| crystal | case | theory | remark | result |
|---|---|---|---|---|
| largely disordered CdIr on a-Al2O3, with 4.5 O/nm² at the interface | - | r²SCAN with HSE06 band edges | a learned potential made the glass; doubtful | EF − Ev at the interface 3.411 eV |
| P6/mmm ZrB2(0001) on P4/nmm Bi2OS2(001) | - | r²SCAN+rVV10 | this method failed a lab check: work of separation | interface separation energy 3.45 J/m² |
| amorphous SiO2/largely crystalline HfO2 with an oxide layer of 75% Dy and 25% Ce | - | r2SCAN | a learned potential made the glass | ΔVt -0.515 V; thickness added by the inserted layer 2.622 Å; per-cation energy referenced to the corresponding crystalline oxide 0.110 eV |
| Pd4S(001) (P-42_1c)/Ga2O3(01-12) (R-3c) interface | - | r²SCAN+rVV10 | - | minimum atom–atom distance between film and substrate 2.13 Å; interfacial dipole -0.39 eV |
| NbB(010) (Cmcm)/InGaAs2(112) (P-4m2) [zincblende (110)] interface | - | r²SCAN+rVV10 | - | minimum atom–atom distance between film and substrate 2.43 Å; interfacial dipole -0.71 eV |
| GdScO3(001) (Pnma)/SrZrO3(001) (Pnma) interface | - | r²SCAN+rVV10 | - | interface separation energy 3.20 J/m²; minimum atom–atom distance between film and substrate 2.08 Å; interfacial dipole 0.06 eV |
| Pm-3n V3Sn(110) on Pm-3m SrTiO3(110) | - | r²SCAN+rVV10 with HSE06 band edges | this method failed a lab check: a barrier's change between two metals on one substrate | Ec − EF at the interface 0.09 eV; EF − Ev at the interface 3.25 eV |
| interstitial O at the CoSi2(110)/Si(110) interface | 1.59×10¹⁴ per cm² | r2SCAN | an idealized interface; this method failed its lab check | n-type Schottky barrier height 0.32 eV; Schottky barrier height to p-type material, φBp 0.46 eV |
| Si(001)/ZrSi2 interface, with segregated La | - | r2SCAN | - | interfacial energy γ 0.50 J/m² |
| YAlO3(001) (Pnma)/Ir(110) (Fm-3m) interface | - | r²SCAN+rVV10 | this method missed its lab check | static relative permittivity of the film normal to the interface 17.3 |
| a-Nb0.9Ga0.1O2.4–InGaAs2 interface | - | dielectric-dependent PBE0 | a learned potential made the glass; this method failed its lab check | calculated forbidden gap width of the dielectric 5.408 eV |
| In0.25Ga0.75As0.3125Sb0.6875/InAs on InAs(001) | - | HSE06 + spin-orbit coupling | - | conduction band offset Ec(InAs) − Ec(In0.25Ga0.75As0.3125Sb0.6875) -0.522 eV; valence band offset Ev(In0.25Ga0.75As0.3125Sb0.6875) − Ev(InAs) 0.486 eV; calculated Eg(In0.25Ga0.75As0.3125Sb0.6875) 0.336 eV; calculated Eg(InAs) 0.300 eV |
| Rh(001)/B2O3(01−11) (trigonal boria type) | - | r²SCAN+rVV10 | this method failed a lab check: a work of adhesion's change between two substrates | work of interfacial separation per unit area 0.61 J/m²; work of adhesion Wad (at most 2γ_metal) 0.61 J/m²; Young–Dupré contact angle 143 ° |
| ZrO2(11-1) (P2_1/c)/Ta(100) (Im-3m) interface | - | r²SCAN+rVV10 | this method missed its lab check | film material's bulk k-value (static, out-of-plane) 19.4; bulk ε∞ of the film material along the surface normal 4.82 |
| β-Ga2O3/β-(In0.125Ga0.875)2O3 heterostructure, strained to β-(In0.125Ga0.875)2O3 (001) | - | a dielectric-dependent hybrid + spin-orbit coupling | - | conduction band offset Ec(β-(In0.125Ga0.875)2O3) − Ec(β-Ga2O3) -0.106 eV; calculated Eg(β-Ga2O3) 4.800 eV; calculated Eg(β-(In0.125Ga0.875)2O3) 4.739 eV |
| CdTe(001)/Ga interface | - | r²SCAN with HSE06 band edges | this method failed a lab check: a barrier's change between two contacts on one III–V crystal; this method failed a lab check: a barrier's change between two nitrides or other such compounds on Si or Ge | Ec − EF at the interface 0.25 eV; EF − Ev at the interface 1.00 eV |
| BaTiO3(110) (P4mm) (distorted by relaxation)/1L-WSe2 interface | - | r²SCAN+rVV10 | it rests on a soft mode; an idealized interface; this method failed its lab check | inverse interface capacitance (electronic and ionic response) 9.3 m²/F; relaxed-ion interfacial contribution to the equivalent oxide thickness 3.2 Å |
| Hg0.375Zn0.625S0.125Te0.875/ZnTe heterostructure, strained to GaSb (110) | - | HSE06 + spin-orbit coupling | - | conduction band offset Ec(ZnTe) − Ec(Hg0.375Zn0.625S0.125Te0.875) 0.920 eV; valence band offset Ev(Hg0.375Zn0.625S0.125Te0.875) − Ev(ZnTe) 0.158 eV; calculated Eg(Hg0.375Zn0.625S0.125Te0.875) 0.874 eV; calculated Eg(ZnTe) 1.953 eV |
| ZnS(110) (F-43m)/As2Te3(100) (C2/m) interface | - | r²SCAN+rVV10 | - | interface separation energy 0.23 J/m²; minimum atom–atom distance between film and substrate 2.79 Å; interfacial dipole 0.63 eV |
| 1L-Bi2Te3/ZrSiTe interface | - | r²SCAN+rVV10 | - | unrelaxed work of adhesion 0.301 J/m²; vertical distance between the monolayer and the surface 3.348 Å; WF of the contact 4.891 eV; vacuum level change (sheet-covered minus bare surface) 0.005 eV |
| P21/m ZrS3(001) on Cmc21 Si2N2O(110) | - | r²SCAN+rVV10 | - | interface separation energy 0.34 J/m²; minimum atom–atom distance between film and substrate 2.52 Å; interfacial dipole -1.34 eV |
| TbTe(100) (Fm-3m)/AgCl(100) (Fm-3m) interface | - | r²SCAN+rVV10 | - | minimum atom–atom distance between film and substrate 2.63 Å; interfacial dipole -1.30 eV |
| CaBi2 on diamond(001) | - | r2SCAN | - | interfacial energy γ 4.02 J/m² |
| ZnCdS (Zn fraction 0.4375)/ZnSe heterostructure, strained to GaAs (001) | - | HSE06 + spin-orbit coupling | - | conduction band offset Ec(ZnSe) − Ec(Zn0.4375Cd0.5625S) 0.450 eV; valence band offset Ev(Zn0.4375Cd0.5625S) − Ev(ZnSe) -0.642 eV; calculated Eg(Zn0.4375Cd0.5625S) 2.510 eV; calculated Eg(ZnSe) 2.318 eV |